r2SCAN+rVV10 run on CeBi2O4Se in P4/mmm, #123 finished: net magnetic moment = 0.00 μB/atom
r2SCAN+rVV10 run on In2SnTe in R3m, #160 finished: net magnetic moment = 0.00 μB/atom
r2SCAN+rVV10 run on BiNbO4 in P-1 finished: net magnetic moment = 0.00 μB/atom
r2SCAN meta-GGA run on La3Ru in Pnma, #62 finished: net magnetic moment = 0.00 μB/atom
r2SCAN meta-GGA run on copper disulfide in Pnnm, #58 finished: net magnetic moment = 0.00 μB/atom
r2SCAN meta-GGA run on Ti3GaO in Pm-3m, #221 finished: net magnetic moment = 0.56 μB/atom
r2SCANh run on Lu12TaSb3O28 in C2/m, #12 finished: net magnetic moment = 0.00 μB/atom
r2SCAN meta-GGA run on MgVSi2O6 in C2/c, #15 finished: net magnetic moment = 0.00 μB/atom
r2SCAN meta-GGA run on Gd2Co2Al in Immm finished: net magnetic moment = 2.60 μB/atom
r2SCAN+rVV10 run on RbCu3S2 in C2/m finished: net magnetic moment = 0.00 μB/atom
HSE06 hybrid DFT run on Gd2ZrO5 in P21/c, #14 (remark: the magnetic order is undecided) finished: net magnetic moment = 0.00 μB/atom
HSE06 hybrid DFT run on BaSr2CoO5 in I4/mcm, #140 finished: net magnetic moment = 0.00 μB/atom